{"compound": "amorphous InGaZnO₄ (a-InGaZnO₄)", "system": "Zn atom (bonded to 3 O; to 4 O without the defect; 1.76 Å from the defect) at an O vacancy (charge 0; the missing O was bonded to 1 In and 3 Zn; nearest metals Zn at 1.6 Å, Zn at 1.8 Å, In at 1.9 Å, Zn at 2.5 Å and Ga at 3.3 Å)", "method": "DFT (r2SCAN)", "remark": "such values missed their lab check; a learned potential made the glass", "⁶⁷Zn quadrupole coupling constant (C_Q) [MHz]": 22.2, "electric field gradient asymmetry parameter": 0.41}